Calculated properties

| compound | symmetry | system | functional | remark | result |
|---|---|---|---|---|---|
| HfZrO₄ | P4̄m2, No. 115 | O-site N (N_O) (10-fold site), doped with 12.5% nitrogen | MS2 | - | net spin moment of the cell 1 μB; largest spin moment on one atom 0.272 μB |
| In₅NAs₄ | R3m, No. 160 | (112̄0) facet, slab thickness = 6.3 Å | DFT-PBE | - | mean distance to the nearest neighbour 2.508 Å; distance between the film's outermost nuclei 4.946 Å; shortest distance between two atoms 2.104 Å |
| CuPt-ordered InAlP2 | R3m | (11-20) surface, 6.1 Å film | DFT-PBEsol | doubtful: it includes the strain energy of another functional's geometry | surface energy 0.85 J/m² |
| CoAgCu3 | Imm2 | - | SevenNet-l3i5 (machine-learned potential) | - | volume 13.1 Å³ per atom |
| HfGe₃O₈ | Cmmm, No. 65 | O-site N (N_O) (site 1 of 3), doped with 12.5% nitrogen | DFT-PBEsol | - | net spin moment of the cell 1 μB; largest spin moment on one atom 0.659 μB |
| monoclinic Sc₂O₃ | - | neutral O-site vacancy (V_O) (site 4 of 5), 30-atom simulation cell, O-rich chemical potentials | DFT-r2SCAN | doubtful: it includes the strain energy of another functional's geometry | defect formation energy 6.59 eV |
| NaPd3O4 | Pm-3n | Hf substituting for Na, 1 in 4 | RPBE | doubtful: it includes the strain energy of another functional's geometry | substitution energy -6.20 eV |
| LaYSc₂O₆ | Pmn2₁, No. 31 | - | DFT-PBEsol | - | mean electron mass 1.75 electron masses |
| Hf₂Sn₂S₃Se₅ | Pm, No. 6 | Se-site Te (Te_Se) (site 2 of 5), site fraction 1/10 | DFT-PBE | doubtful: it includes the strain energy of another functional's geometry | substitution energy 0.31 eV |
| InS | P63/mmc | sheet, 3 layers | DFT-r2SCAN | - | ionization potential 6.24 eV |
| CdZn₃O₄ | Amm2, No. 38 | - | r²SCAN+D3(BJ) | - | hole mass (harmonic mean over directions) 0.414 m_e |
| GaTe | - | neutral Ga-site vacancy (V_Ga) in a sheet, supercell size: 36 atoms | PBE+D4 | - | theoretical widest gap near the Fermi level 0.769 eV; theoretical gap between filled and empty levels 0.000 eV |
| InGaAlAs3 | P1 | Ge substituting for Al (site 1 of 2), 1 in 4 | DFT (LDA) | doubtful: it includes the strain energy of another functional's geometry | substitution energy 1.52 eV |
| NiAsP | Pca2₁, No. 29 | - | DFT-PBEsol | - | density of states within about 0.4 eV of the Fermi level 0.222 states/eV per atom |
| Ga₄SbAs₃ | P4̄3m, No. 215 | - | PET-OMat-S (machine-learned potential) | - | shear modulus (Hill average) 35.13 GPa; Young's modulus (Hill average) 86.65 GPa; elastic constant C11 87.32 GPa; elastic constant C12 37.55 GPa; elastic constant C44 44.27 GPa; Poisson's ratio (Hill average) 0.233 |
| Ga₂AlAsSb₂ | Imm2, No. 44 | - | DFT-PBEsol | - | lattice constant a 4.224 Å; lattice constant b 12.69 Å; lattice constant c 5.971 Å |